Calculations on interstitial H in Ni [Fm-3m] (ferromagnetic, another low site, H next to 4 Ni, 1.54 Å from the nearest ideal Ni site) with RPBE yield a closest H-Ni contact of 1.63 Å.

Calculations on interstitial H at the Σ3 (111)[1-10] symmetric tilt grain boundary in CsCl-type NiAl (solute coverage of 7.04 nm⁻²) with r²SCAN yield a min. H-Ni interatomic distance, d_min of 1.59 Å, a net atomic charge of the H solute from Bader analysis of -0.62 e and a change in grain boundary normal expansion with respect to the clean boundary of 0.16 Å.